DFT results

When Zn4InGaO7 (P63/mmc) is calculated with r2SCAN, the mean on site force constant (Zn) is 170 N/m, the mean on site force constant (In) is 271 N/m, the mean on site force constant (Ga) is 322 N/m and the mean on site force constant (O) is 208 N/m.